First-principles data

We ran harmonic transition-state theory on optB88-vdW//rev-vdW-DF2 on the elementary step SiH2F2* + * → SiH2F* + F* on Ru(0001) (remark: the same calculation in rev-vdW-DF2 missed its lab check on barriers; the path may rise further; it probably has a faster way to split; only an estimate, as no saddle converged; a reactant or product has no intact minimum) and found that its common logarithm of the rate constant of the back reaction in s⁻¹ per site, at 300 °C and unit coverages is 3.1.

We ran PBEsol + dilute-defect thermodynamics with r2SCAN vibrations on interstitial V in VSi2 in P6222 (in an open site, not as a dumbbell, lowest such form found) (remark: not checked against measurements) and found that its log10 c_eq (per lattice site) at 400 °C, stoichiometric composition is -39.0, its base-10 logarithm of the equilibrium number of defects per lattice site at 400 °C in off-stoichiometric material with 0.2 at.% excess silicon is -51.2 and its base-10 logarithm of the equilibrium number of defects per lattice site at 400 °C in off-stoichiometric material with 0.2 at.% excess vanadium is -30.9.

When an O atom (bonded to 1 In, 1 Ga and 2 Zn; to 1 In, 1 Ga and 1 Zn without the defect; 3.66 Å from the defect) at interstitial H (charge -1; as a hydroxyl; nearest metals Zn at 2.5 Å, Zn at 2.5 Å, Zn at 3.2 Å, Ga at 3.6 Å and In at 3.6 Å) in underdense amorphous InGaZnO4 of density 4.75 g/cm³ is calculated with HSE06 on r2SCAN geometries (remark: such values missed their lab check; a learned potential made the glass; metals trap two of the electrons, and in HSE06 such forms are almost never as stable as charge +1; the sign means little, as η is near 1), the ¹⁷O NMR quadrupolar coupling parameter C_Q is -4.05 MHz.

We ran transition-state theory on rev-vdW-DF2//r2SCAN+rVV10 on the reaction [C5H13O2Si]* + Ru(tmm)(CO)3 → [C5H13O2Si]Ru(tmm)(CO)2* + CO (Ru(tmm)(CO)3 = tricarbonyl(trimethylenemethane)ruthenium) at a full inhibitor layer of trimethoxy(propyl)silane (bound by Si(nPr)(OMe)3 + H* → SiC5H13O2* + CH4O; 1.8 per nm²), less one molecule per cell, on O-terminated TiN(111) with 1 ML O on the sites of the next N layer and H on 1/3 of the O atoms (1.62 nm² supercell, gas pressure 10 Pa) (remark: not checked against measurements; with estimated vibrations) and found that its log10 k_fwd (k_fwd in s⁻¹, adsorbed reactant) at 250 °C is -4.5.

We ran r2SCAN ΔSCF on r2SCAN+rVV10 geometries on a C atom (in C3H9Si; bonded to 3 H and Si; one of 3 alike) of reacted SiMe3(NHSiMe3) (split into C3H9Si (on O) and C3H10NSi (on Hf)) on bare monoclinic HfO2(-111) (coverage 0.76 per nm²) (remark: its lab check passed, but had no case like this; other products may be lower) and found that its C 1s binding energy (referenced to the vacuum level of the adsorbate-free surface, calibrated to one measured line) is 289.52 eV.

When Ti in place of one Si atom in the top plane of the Ru/Si-terminated CsCl-type RuSi(110) surface is calculated with RPBE on rescaled rev-vdW-DF2 geometries (remark: the same calculation in rev-vdW-DF2 missed its lab check on pure metals), the Ti_Si defect formation energy with chemical potentials from solid Ti and solid Si is -0.38 eV and the seg. energy (ref. like site at depth 4.2 Å, negative favors this site) is 0.48 eV.

When the gas-phase ion-pair formation e⁻ + GeCl2(CO) → GeCl2⁻ + CO⁺ + e⁻ is calculated with r2SCAN-D4//ωB97X-D3(BJ) (remark: not checked against measurements), the reaction threshold energy from thermochemistry at 0 K is 12.45 eV.

We ran CCSD(T)//PBE0-D3(BJ) on the gas-phase reaction GaH(NMe2)2 → Ga(NMe2)2 + H (remark: not checked against measurements) and found that its BDE at 298 K is 349.4 kJ/mol.

When the reaction CH3CH2CH2C* → CH3CH2CHC* + H* on Pt(111) is calculated with RPBE//rev-vdW-DF2 (remark: not checked against measurements), the ΔE of reaction with adsorbates at infinite separation is 0.39 eV.

When the reaction O-H* + Hf(NEtMe)4 → O-Hf(NEtMe)3* + HNEtMe (Hf(NEtMe)4 = tetrakis(ethylmethylamido)hafnium) at a full inhibitor layer of (dimethylamino)trimethylsilane (bound by SiMe3(NMe2) + H* → SiC3H9* + C2H7N; 2.8 per nm²), less one molecule per cell, on amorphous SiO2 surface bearing 4.1 OH groups per nm² (in-plane cell area 1.45 nm²) is calculated with r2SCAN+rVV10 (remark: not checked against measurements; one patch of a glass that a learned potential made; the slab has a lower form), the energy change of reaction from isolated reactants to adsorbed products is -1.74 eV and the net reaction energy with reactants and products at infinite separation is -0.96 eV.

When the reaction Ti(NMe2)4 → Ti(NMe2)3* + NMe2* (dissociative adsorption) on Mo(110) with a 0.5 ML p(2×1) O overlayer in threefold hollow sites (in-plane supercell area 1.12 nm²) is calculated with RPBE//r2SCAN+rVV10 (remark: r2SCAN+rVV10 missed its lab check on barriers; a lower path may exist), the E_a from the adsorbed state is 0.08 eV, the relative energy of the transition state (zero = separated reactants) is 1.69 eV, the E_a,rev is 0.22 eV and the overall reaction barrier, maximum energy rise from any state to a subsequent state is 1.69 eV.

When a free-standing (101) slab of polar orthorhombic (Pca21) ZrO2 with 8 cation layers (polar c axis, 3 O replaced with F (2 F per O) on each face of a 37 Å² surface cell) is calculated with r2SCAN+rVV10 (remark: not checked against measurements; it may have no barrier to the lower form; only metastable), the mean bond length of F bound to 1 cation (at the polarization's negative face) is 1.88 Å, the mean Bader charge of F bound to 1 cation (at the polarization's negative face) is -0.66 e, the average bond length of 2-fold coordinated F at the negative polar surface is 2.15 Å, the mean QTAIM charge of F coordinated by 2 cations at the negative-polarization surface is -0.77 e, the average bond length of 3-fold coordinated F at the negative polar surface is 2.32 Å and the mean QTAIM charge of F coordinated by 3 cations at the negative-polarization surface is -0.78 e.